Simulation summary

With r²SCAN, we obtain for the complex formed by an In-on-Hf substitution and H in an interstitial position (In_Hf–H_i) in monoclinic hafnium(IV) oxide (N↑ − N↓ equivalent to 1 μB at q = -1 and 0 μB at q = -2, higher-lying local minimum at q = -1) (remark: one charge is never the lowest (negative U); the pair isn't bound at some charges; from an extrapolated curve; such barriers missed their lab check, and real ones can be far lower) a classical capture barrier from the configuration-coordinate curves (electron capture at charge -1) of 0.01 eV.
Calculations on Pd on Zr's site in monoclinic ZrO2 [P21/c] (net spin 1 μB at charge +1 and 0 μB at charge 0) with HSE (remark: the same atoms are lower as another defect; the host also self-traps holes; from an extrapolated curve; such barriers missed their lab check, and real ones can be far lower) yield a classical capture barrier from the configuration-coordinate curves (hole capture at charge 0) of 0.03 eV and a Marcus capture barrier (hole capture at charge 0) of 0.03 eV.
With HISS, we obtain for N on O's site next to a vacancy of O in beta-Ga2O3 [C2/m] (on the O site with 4 Ga neighbours at a mean 2.01 Å and the O site with 3 Ga neighbours at a mean 1.87 Å, net spin 1 μB at charge 0 and 0 μB at charge -1, in a metastable form at charge 0) (remark: one charge is never the lowest (negative U); the host also self-traps holes; from an extrapolated curve; such barriers missed their lab check, and real ones can be far lower) a classical capture barrier from the configuration-coordinate curves (hole capture at charge -1) of 0.69 eV.
With DD-r2SCAN, we obtain for the complex formed by an Al-on-Ga substitution and a native O interstitial (Al_Ga–O_i) in indium gallium zinc oxide (InGaZnO4) [P2/m] (cation-ordered cell, M = 1 μB at charge +1, M = 0 μB at charge 0) (remark: such barriers missed their lab check, and real ones can be far lower) a classical capture barrier from the configuration-coordinate curves (electron capture at charge +1) of 0.22 eV.